r²SCAN run on monoclinic Cu8Al2Ge (C2/m) finished: minimum Cu–Al interatomic distance = 2.50 angstrom, distance between nearest copper atoms = 2.53 angstrom, minimum Cu–Ge interatomic distance = 2.54 angstrom
r²SCAN run on orthorhombic Cu2ZrSi (Cmcm) finished: minimum Cu–Si interatomic distance = 2.42 angstrom, minimum Zr–Si interatomic distance = 2.72 angstrom
r²SCAN run on tetragonal Pt15Zn4Sb (P4/mmm) finished: minimum Pt–Zn interatomic distance = 2.73 angstrom, distance between nearest platinum atoms = 2.75 angstrom, minimum Pt–Sb interatomic distance = 2.77 angstrom
r²SCAN run on SrLa2SnO6 (R-3) finished: minimum Sn–O interatomic distance = 2.08 angstrom, minimum La–O interatomic distance = 2.37 angstrom, minimum Sr–O interatomic distance = 2.46 angstrom
r²SCAN run on tetragonal TlCu7S4 (P4/n) finished: minimum Cu–S interatomic distance = 2.19 angstrom, minimum Tl–S interatomic distance = 3.33 angstrom
r2SCAN+rVV10 run on C8H16Ba2O14 (P-1) finished: minimum H–O interatomic distance = 0.98 angstrom, minimum H–C interatomic distance = 1.09 angstrom, minimum C–O interatomic distance = 1.25 angstrom, minimum Ba–O interatomic distance = 2.75 angstrom
r²SCAN run on tetragonal Rh4ZnIn3 (P4/mmm) finished: minimum Rh–Zn interatomic distance = 2.65 angstrom, minimum Rh–In interatomic distance = 2.73 angstrom
r2SCAN+U run on orthorhombic CrO(SO4) (Pnma) finished: minimum S–O interatomic distance = 1.47 angstrom, minimum Cr–O interatomic distance = 1.78 angstrom